With optB88-vdW, we obtain for Vac_Si⁰ (site 5 of 9) in triclinic GeSi9 in P1 (30-site supercell, μ_Ge at the Ge-rich limit) (remark: doubtful: it includes the strain energy of another functional's geometry) a formation energy of 3.2 eV.

Calculations on YVAs4 in Pmn21 with DFT (LDA) yield a density of states within about 0.4 eV of the Fermi level of 0.360 states/eV per atom.

Calculations on HgSiN2 in R3m with SCAN (remark: doubtful: the average over energy may be far from the value at the Fermi level itself, and can even change the other way) yield a density of states within about 0.4 eV of the Fermi level of 0.075 states/eV per atom.

With DFT (PBEsol), we obtain for InGa4AlP6 in P1 a lattice constant a of 3.885 Å, a lattice constant b of 6.403 Å and a lattice constant c of 10.30 Å.

Calculations on tetragonal niobium disulfide(001) surface in P42/mnm (4.9 Å thick) with DFT (PBEsol) yield a mean distance to the nearest neighbour of 2.362 Å, a distance between the film's outermost nuclei of 3.356 Å and a shortest distance between two atoms of 2.286 Å.

Calculations on a thin film exposing the (100) face of In3ScTe4 (approximately 8 Å thick) with PW91 yield an ionization potential of 5.1 eV.

With DFT (PBEsol), we obtain for Pb2MoWO8 in I-4 a bulk modulus of 75 GPa.

With DFT (PBEsol), we obtain for CdSb-type zinc monoantimonide(001) surface (12.1 Å thick) a surface energy of 0.4 J/m2.

Calculations on hexagonal Al2CuAg(11-20) surface in P-6m2 (7.1 Å thick) with DFT (PBE) yield a work function of 4.3 eV.

With MACE-MPA-0 (machine-learned potential), we obtain for tetragonal Pd2CaAs2 in I4/mmm a volume of 19 Å³/atom.

Calculations on tetragonal WMoO6 in P4mm with DFT (PBE) yield a lattice constant a of 5.314 Å and a lattice constant c of 4.106 Å.

Calculations on monoclinic Al2Ga2In4Sb5As3 in Pm with DFT (LDA) yield a volume of 29 Å³/atom.

Calculations on hexagonal lithium iodate(10-10) surface in P63 (4.7 Å thick) with DFT (PBEsol) yield an electron affinity of 2.1 eV.

With r2SCAN+D3(BJ), we obtain for a sheet of Sb2S3 in R-3m (3 layers) an electron affinity of 5.0 eV.

With DFT (PBEsol), we obtain for Al2InGa3AsN5 in P3 a density of 5.513 g/cm³, a mean distance to the nearest neighbour of 1.990 Å, a lattice constant a of 5.776 Å, a lattice constant c of 5.451 Å, a mean distance from As to its 4 nearest neighbours of 2.369 Å and a mean distance from N to its 4 nearest neighbours of 1.996 Å.

With DFT (PBE), we obtain for the (11-20) surface of Ge2SbAuTe5 in P3m1 (6.5 Å film) a surface energy of 0.2 J/m2.

Calculations on the (11-20) surface of In2GaAl2As5 in R3m (4.2 Å film) with DFT (PBE) yield a mean distance to the nearest neighbour of 2.486 Å, a distance between the film's outermost nuclei of 2.935 Å and a shortest distance between two atoms of 2.420 Å.

With r2SCAN+D3(BJ)-ATM, we obtain for Al_Sn (next to 6 As) in cubic Sn4As3P in Pm-3m (1-in-16 replacement) a substitution energy of -0.3 eV.

Calculations on trigonal Zn2SrAs2(11-20) surface in P-3m1 (6.4 Å thick) with optB88-vdW yield an electron affinity of 3.3 eV.

Calculations on a thin film exposing the (001) face of gold (~10 Å thick, outermost Au replaced by Pt) with DFT (PBE) yield a mean distance to the nearest neighbour of 2.867 Å, a height between the outermost atoms of 8.084 Å and a distance from a replaced site to the nearest atom of the rest of the film of 2.849 Å.

With DFT (LDA), we obtain for As_Si (site 1 of 8) in trigonal GeSi2 in P3m1 (1-in-32 replacement) a calculated gap between filled and empty levels of 0.000 eV.

With RPBE, we obtain for monoclinic MnSb4(110) surface in C2/m (11.8 Å thick) a calculated band gap of 0.0 eV.

With DFT (PBE), we obtain for a thin film exposing the (110) face of ZnNi (~12 Å thick, outermost Zn replaced by Mn) a spin polarisation near the Fermi level of -14.91 % and a largest spin moment on one atom of 3.816 μB.

Calculations on a sheet of Bi4SeS5 in Pm (2 layers) with PBE+D3(BJ) (remark: doubtful) yield an ionization potential of 5.7 eV.

With DFT (LDA), we obtain for a thin film exposing the (11-20) face of chromium diboride (approximately 7 Å thick) a magnetic moment of 0.1 μB/atom.

With DFT (r2SCAN), we obtain for Bi_Sn (next to 3 S and 3 Se) in trigonal Sn2PbSSe2 in P3m1 (with 25% bismuth) (remark: doubtful) a net spin moment of the cell of 0.221 μB and a largest spin moment on one atom of 0.022 μB.

With DFT (r2SCAN), we obtain for skutterudite rhodium triantimonide(110) surface (9.8 Å thick) a surface energy of 1.0 J/m2.

Calculations on Cl substituting for Se in β-InSe in P63/mmc (1 in 16) with SevenNet-0+D3(BJ) (machine-learned potential) yield a substitution energy of -0.6 eV.

With PBE+U, we obtain for trigonal ZnCuO2(11-20) surface in P3m1 (6.4 Å thick) a work function of 5.8 eV.

Calculations on trigonal Zn2CdMgS4(11-20) surface in P3m1 (9.8 Å thick) with revPBE yield a calculated smallest direct gap of 2.454 eV.

Calculations on alpha-PbO2-type tin dioxide(001) surface in Pbcn (13.1 Å thick) with DFT (r2SCAN) yield an electron affinity of 6.5 eV. Experimentally, SnO2 (P42/mnm) has an electron affinity of 4.3 eV.

With DFT (PBEsol), we obtain for Se substituting for P in In3PAs2 in Pmm2 (1 in 4) a calculated gap between filled and empty levels of 0.000 eV.